## Zr3HfO8 (P4/mmm), at 3 GPa
r²SCAN results
a: 3.580 angstrom
unit-cell parameter c: 10.12 angstrom
theoretical density: 7.425 g/cm^3
mean nearest-neighbour distance: 2.190 angstrom
smallest first-neighbour distance of hafnium: 2.186 angstrom
maximum first-shell bond length around hafnium: 2.186 angstrom

## Ni4GeSi3 (Pm), -0.8% uniaxial strain along [001]
GGA-PBE results
a: 5.209 angstrom
b lattice parameter: 3.429 angstrom
unit-cell parameter c: 5.627 angstrom
theoretical density: 6.470 g/cm^3
mean nearest-neighbour distance: 2.302 angstrom
smallest first-neighbour distance of silicon: 2.279 angstrom

## ordered Ba₀.₅Sr₀.₅ZrO₃ (Cmcm)
r²SCAN results
a: 8.302 angstrom
b lattice parameter: 8.366 angstrom
unit-cell parameter c: 8.310 angstrom
theoretical density: 5.793 g/cm^3
mean nearest-neighbour distance: 2.225 angstrom
smallest first-neighbour distance of oxygen: 2.096 angstrom

## Au6SnGe (Pmm2), -2.4% biaxial strain in the (001) plane
GGA-PBEsol results
a: 4.725 angstrom
b lattice parameter: 5.763 angstrom
unit-cell parameter c: 5.189 angstrom
theoretical density: 16.14 g/cm^3
mean nearest-neighbour distance: 2.862 angstrom
smallest first-neighbour distance of tin: 2.881 angstrom

## Y3Fe4Al7 (Immm)
GGA-PBE results
a: 4.095 angstrom
b lattice parameter: 9.483 angstrom
unit-cell parameter c: 12.31 angstrom

## half-Heusler LiAuSb
DFT-LDA results
a: 6.263 angstrom
theoretical density: 8.805 g/cm^3
mean nearest-neighbour distance: 2.712 angstrom
smallest first-neighbour distance of antimony: 2.712 angstrom
maximum first-shell bond length around antimony: 2.712 angstrom
measured: a = 6.328 Å (ordered ternary Zintl phase, fcc)

## ordered KTa₀.₅Nb₀.₅O₃ (Fm3̄m)
DFT-LDA results
a: 7.919 angstrom
theoretical density: 5.993 g/cm^3
mean nearest-neighbour distance: 2.143 angstrom
smallest first-neighbour distance of niobium: 1.978 angstrom
maximum first-shell bond length around niobium: 1.978 angstrom

## ordered RuGe₀.₂₅Si₀.₇₅ (P2₁), at 10 gigapascals
GGA-PBE results
a: 6.625 angstrom
b lattice parameter: 4.706 angstrom
unit-cell parameter c: 6.683 angstrom
theoretical density: 8.945 g/cm^3
mean nearest-neighbour distance: 2.392 angstrom
Ru-site bond length averaged over the 13 nearest neighbours: 2.692 angstrom

## ordered Cu₃Sn₀.₅Ge₀.₅ (Pmm2)
GGA-PBE results
a: 4.284 angstrom
b lattice parameter: 5.538 angstrom
unit-cell parameter c: 4.670 angstrom
theoretical density: 8.584 g/cm^3
mean nearest-neighbour distance: 2.630 angstrom

## VNb₅N₆ (P6̄m2), (112̄0) plane strained biaxially by +2%
GGA-PBE results
a: 2.993 angstrom
unit-cell parameter c: 16.80 angstrom
theoretical density: 7.765 g/cm^3
mean nearest-neighbour distance: 2.196 angstrom
smallest first-neighbour distance of vanadium: 2.133 angstrom
maximum first-shell bond length around vanadium: 2.181 angstrom

## W₂Mo₅N₇ (P6̄m2)
GGA-PBE results
a: 2.875 angstrom
unit-cell parameter c: 20.06 angstrom
theoretical density: 10.93 g/cm^3
mean nearest-neighbour distance: 2.179 angstrom
smallest first-neighbour distance of molybdenum: 2.182 angstrom
maximum first-shell bond length around molybdenum: 2.239 angstrom

## AlB₃N₂P₂ (P3m1)
rev-vdW-DF2 results
a: 3.057 angstrom
unit-cell parameter c: 13.68 angstrom
theoretical density: 2.241 g/cm^3
mean nearest-neighbour distance: 1.765 angstrom

## TiTaCo8Cu2 (R3m)
GGA-PBEsol results
a: 4.599 angstrom
unit-cell parameter c: 22.55 angstrom
theoretical density: 9.981 g/cm^3
mean nearest-neighbour distance: 2.422 angstrom
smallest first-neighbour distance of copper: 2.681 angstrom
maximum first-shell bond length around copper: 2.824 angstrom

## AlW3 (Fm-3m)
GGA-PBEsol results
a: 6.265 angstrom
theoretical density: 15.63 g/cm^3
mean nearest-neighbour distance: 2.713 angstrom

## TiTaRu2 (P4/mmm)
GGA-PBEsol results
a: 3.064 angstrom
unit-cell parameter c: 6.300 angstrom
theoretical density: 12.10 g/cm^3
mean nearest-neighbour distance: 2.660 angstrom
smallest first-neighbour distance of titanium: 2.641 angstrom
maximum first-shell bond length around titanium: 2.641 angstrom

## Si₃P₄ (P6₃/m), at 3 gigapascals
GGA-PBE results
a: 9.671 angstrom
unit-cell parameter c: 3.646 angstrom
theoretical density: 2.341 g/cm^3
mean nearest-neighbour distance: 2.236 angstrom
smallest first-neighbour distance of phosphorus: 2.235 angstrom
maximum first-shell bond length around phosphorus: 2.243 angstrom

## LaAsP2 (C2/m), +3% biaxial strain in the (010) plane
GGA-PBEsol results
a: 9.354 angstrom
b lattice parameter: 7.119 angstrom
unit-cell parameter c: 5.546 angstrom
theoretical density: 5.367 g/cm^3
mean nearest-neighbour distance: 2.518 angstrom
smallest first-neighbour distance of phosphorus: 2.312 angstrom

## WNiP₈ (P3̄1c)
GGA-PBE results
a: 6.245 angstrom
unit-cell parameter c: 8.783 angstrom

## HfWC2 (R-3m), -1% uniaxial strain along [1-100]
GGA-PBE results
a: 3.152 angstrom
unit-cell parameter c: 15.64 angstrom
theoretical density: 14.21 g/cm^3
mean nearest-neighbour distance: 2.218 angstrom
smallest first-neighbour distance of carbon: 2.199 angstrom
maximum first-shell bond length around carbon: 2.284 angstrom

## Cu₆Zn (R3̄m), (0001) plane strained biaxially by +1.5%
GGA-PBEsol results
a: 2.591 angstrom
unit-cell parameter c: 42.90 angstrom
theoretical density: 8.921 g/cm^3
mean nearest-neighbour distance: 2.522 angstrom
smallest first-neighbour distance of zinc: 2.580 angstrom
maximum first-shell bond length around zinc: 2.591 angstrom

## fcc iron
GGA-PBE results
remark: not the ground state
a: 3.482 angstrom
theoretical density: 8.786 g/cm^3
mean nearest-neighbour distance: 2.462 angstrom
measured: a = 3.65 Å (γ), density = 7.65 g/cm³ (γ, fcc, high-temperature phase)

## CoAl (cobalt aluminide) (R3̄m), (0001) plane strained biaxially by +2%
GGA-PBEsol results
a: 2.736 angstrom
unit-cell parameter c: 11.38 angstrom
theoretical density: 5.804 g/cm^3
mean nearest-neighbour distance: 2.468 angstrom
smallest first-neighbour distance of aluminum: 2.468 angstrom
maximum first-shell bond length around aluminum: 2.736 angstrom
measured: unstrained CoAl (Pm-3m): density = 6.04 g/cm³

## YScSi2O7 (C2), C2 order with 100% unlike pairs
GGA-PBEsol results
a: 6.689 angstrom
b lattice parameter: 8.673 angstrom
unit-cell parameter c: 4.696 angstrom
theoretical density: 3.759 g/cm^3
mean nearest-neighbour distance: 1.731 angstrom

## CoNiGeSi (P2₁), ε_[100] = +1.2%, uniaxial
GGA-PBE results
a: 4.617 angstrom
b lattice parameter: 4.569 angstrom
unit-cell parameter c: 4.560 angstrom
theoretical density: 7.540 g/cm^3
mean nearest-neighbour distance: 2.355 angstrom
smallest first-neighbour distance of cobalt: 2.314 angstrom